DFT results

formula; space group; system; functional; remark; result
DyKS2; R-3m, no. 166; substitutional Ba impurity at the K site; hybrid DFT (HSE06); 4f levels left out; "(0/+) charge transition level above the VBM 3.15 eV; (0/+) charge transition level below the CBM 0.06 eV"
BaHfP2O8; C2/m, no. 12; substitutional Nb impurity at the Hf site; DD-RSH-CAM; -; "(0/+) charge transition level above the VBM 4.71 eV; (0/+) charge transition level below the CBM 4.64 eV; (-/0) charge transition level above the VBM 6.23 eV; (-/0) charge transition level below the CBM 3.12 eV; (3-/-) charge transition level above the VBM 8.20 eV; (3-/-) charge transition level below the CBM 1.14 eV"
orthorhombic perovskite ScYO3; -; Sc self-interstitial; DD-RSH-CAM; -; "(2+/3+) charge transition level above the VBM 5.20 eV; (2+/3+) charge transition level below the CBM 2.53 eV; (+/2+) charge transition level above the VBM 5.86 eV; (+/2+) charge transition level below the CBM 1.87 eV; (0/+) charge transition level above the VBM 6.20 eV; (0/+) charge transition level below the CBM 1.53 eV"
TaNdSr2O6; P2_1/c, no. 14; substitutional Li impurity at the Sr site; hybrid DFT (HSE06); 4f levels left out; "(-/+) charge transition level above the VBM 0.90 eV; (-/+) charge transition level below the CBM 4.38 eV"
SrS2C2N2; C2/c, no. 15; S self-interstitial; hybrid DFT (HSE06); -; "(2-/-) charge transition level above the VBM 3.52 eV; (2-/-) charge transition level below the CBM 1.49 eV"
Al2GeSe; I-42d, no. 122; Ge-on-Al antisite; hybrid DFT (HSE06); -; "(0/+) charge transition level above the VBM 1.36 eV; (0/+) charge transition level below the CBM 0.46 eV; (-/0) charge transition level above the VBM 1.56 eV; (-/0) charge transition level below the CBM 0.25 eV"
CaSrTeSe; R3m, no. 160; Se vacancy defect; hybrid DFT (HSE06); further charges may be stable; "(+/2+) charge transition level above the VBM 0.96 eV; (+/2+) charge transition level below the CBM 1.45 eV; (0/+) charge transition level above the VBM 1.86 eV; (0/+) charge transition level below the CBM 0.55 eV"
Sn2PtRuTa2; I-42d, no. 122; H interstitial; hybrid DFT (HSE06); -; "(-/+) charge transition level above the VBM 1.23 eV; (-/+) charge transition level below the CBM 0.22 eV"
C13H20N2O; P-1; O vacancy; r2SCAN+rVV10 with HSE06 band edges; further charges may be stable; "(-/0) charge transition level above the VBM 3.17 eV; (-/0) charge transition level below the CBM 2.11 eV"
SnHf3Sr4O12; P-1, no. 2; substitutional Sb impurity at the Sn site; r2SCAN with HSE06 band edges; -; "(-/+) charge transition level above the VBM 4.32 eV; (-/+) charge transition level below the CBM 1.61 eV"
hexagonal Ga2S3; P61; interstitial Ga; hybrid DFT (HSE06); -; "(+/3+) charge transition level above the VBM 1.66 eV; (+/3+) charge transition level below the CBM 1.27 eV; (0/+) charge transition level above the VBM 2.00 eV; (0/+) charge transition level below the CBM 0.92 eV; (-/0) charge transition level above the VBM 2.69 eV; (-/0) charge transition level below the CBM 0.24 eV"
AgMgAsO4; I-4; O vacancy; r2SCAN with HSE06 band edges; further charges may be stable; "(0/+) charge transition level above the VBM 0.98 eV; (0/+) charge transition level below the CBM 2.53 eV"
3C-SiC; -; substitutional Li impurity at the Si site; r2SCAN with HSE06 band edges; further charges may be stable; "(-/0) charge transition level above the VBM 1.42 eV; (-/0) charge transition level below the CBM 0.81 eV; (2-/-) charge transition level above the VBM 1.89 eV; (2-/-) charge transition level below the CBM 0.34 eV"
Sn2TiO4; P4_2/mbc, no. 135; Sn self-interstitial; hybrid DFT (HSE06); further charges may be stable; "(2+/4+) charge transition level above the VBM 0.86 eV; (2+/4+) charge transition level below the CBM 1.09 eV; (0/2+) charge transition level above the VBM 1.53 eV; (0/2+) charge transition level below the CBM 0.43 eV"
periclase (MgO); -; substitutional B impurity at the Mg site complexed with a substitutional Li impurity at the Mg site; DFT (r2SCAN); -; (-/0) charge transition level above the VBM 5.42 eV
rutile TiO2; -; substitutional Si impurity at the O site; hybrid DFT (HSE06); -; "(3+/4+) charge transition level above the VBM 3.15 eV; (3+/4+) charge transition level below the CBM 0.25 eV"